Calculated properties

Q: What does Boltzmann equation in r2SCAN give for β-Li3TaO4 in C2/c?
A: The fraction of the phonon thermal conductivity carried by interband tunneling at room temperature (r2SCAN BTE) is 22.74 %, the ratio of largest to smallest principal lattice thermal conductivity at room temperature from the phonon Boltzmann equation at the r²SCAN level is 1.08, the minimum over directions of the lattice thermal conductivity κ_l at room temperature from r2SCAN Boltzmann transport is 2.87 W/m·K, the mode-averaged phonon linewidth normalized by frequency at room temperature with the r2SCAN meta-GGA is 4.3 % and the lattice thermal conductivity (κ_xx + κ_yy + κ_zz)/3 at room temperature (r2SCAN, BTE) is 2.95 W/m·K.

Q: What does Boltzmann equation in r2SCAN+rVV10 give for thallium barium tin telluride (Tl2BaSnTe4) in #122?
A: The fraction of the phonon thermal conductivity carried by interband tunneling at room temperature (r2SCAN BTE) is 27.53 % and the mean relative phonon linewidth at room temperature (BTE, r2SCAN) is 4.27 %.

Q: What does Boltzmann equation in r2SCAN give for zirconium tin oxide (ZrSn2O6) in #31?
A: The fraction of the phonon thermal conductivity carried by interband tunneling at room temperature (r2SCAN BTE) is 4.00 %, the ratio of largest to smallest principal lattice thermal conductivity at room temperature from the phonon Boltzmann equation at the r²SCAN level is 1.78, the lattice thermal conductivity along the least conductive direction at room temperature (r2SCAN) is 18.9 W/m·K, the mean relative phonon linewidth at room temperature (BTE, r2SCAN) is 1.10 % and the lattice thermal conductivity (κ_xx + κ_yy + κ_zz)/3 at room temperature (r2SCAN, BTE) is 24.84 W/m·K.

Q: What does Boltzmann equation in r2SCAN+rVV10 give for Ga2SbAs in I-42d?
A: The fraction of the phonon thermal conductivity carried by interband tunneling at room temperature (r2SCAN BTE) is 1.00 %, the ratio of largest to smallest principal lattice thermal conductivity at room temperature from the phonon Boltzmann equation at the r²SCAN level is 1.14, the minimum over directions of the lattice thermal conductivity κ_l at room temperature from r2SCAN Boltzmann transport is 19.90 W/m·K, the mean relative phonon linewidth at room temperature (BTE, r2SCAN) is 0.50 % and the lattice thermal conductivity (κ_xx + κ_yy + κ_zz)/3 at room temperature (r2SCAN, BTE) is 21.75 W/m·K.

Q: What does Boltzmann equation in r2SCAN+rVV10 give for AlSi8As in R3m?
A: The fraction of the phonon thermal conductivity carried by interband tunneling at room temperature (r2SCAN BTE) is 0.98 %, the ratio of largest to smallest principal lattice thermal conductivity at room temperature from the phonon Boltzmann equation at the r²SCAN level is 2.45, the minimum over directions of the lattice thermal conductivity κ_l at room temperature from r2SCAN Boltzmann transport is 28.94 W/m·K, the mean relative phonon linewidth at room temperature (BTE, r2SCAN) is 0.32 %, the lattice thermal conductivity (κ_xx + κ_yy + κ_zz)/3 at room temperature (r2SCAN, BTE) is 56.88 W/m·K and the average lattice thermal conductivity at room temperature for a grain size of 20 nm (r2SCAN+rVV10) is 9.34 W/m·K.

Task: estimate the Boltzmann equation in r2SCAN result for vysotskite (PdS) in #84.
Answer: fraction of the phonon thermal conductivity carried by interband tunneling at room temperature (r2SCAN BTE) 1.00 %, ratio of largest to smallest principal lattice thermal conductivity at room temperature from the phonon Boltzmann equation at the r²SCAN level 1.30, minimum over directions of the lattice thermal conductivity κ_l at room temperature from r2SCAN Boltzmann transport 18.15 W/m·K, mean relative phonon linewidth at room temperature (BTE, r2SCAN) 0.30 % and r2SCAN direction-averaged lattice thermal conductivity κ_L at room temperature 21.79 W/m·K

Q: What does Boltzmann equation in r2SCAN+rVV10 give for NiGeS in #31?
A: The fraction of the phonon thermal conductivity carried by interband tunneling at room temperature (r2SCAN BTE) is 0.00 % and the mean relative phonon linewidth at room temperature (BTE, r2SCAN) is 0.40 %.

Q: What does Boltzmann equation in r2SCAN give for 2H-SiC in #186?
A: The fraction of the phonon thermal conductivity carried by interband tunneling at room temperature (r2SCAN BTE) is 0.00 %, the ratio of largest to smallest principal lattice thermal conductivity at room temperature from the phonon Boltzmann equation at the r²SCAN level is 1.17, the minimum over directions of the lattice thermal conductivity κ_l at room temperature from r2SCAN Boltzmann transport is 428.99 W/m·K, the mean relative phonon linewidth at room temperature (BTE, r2SCAN) is 0.10 % and the r2SCAN direction-averaged lattice thermal conductivity κ_L at room temperature is 477.55 W/m·K.
As measured, SiC (phase not stated) has a thermal conductivity of 4.9 W/(cm K) (300 K).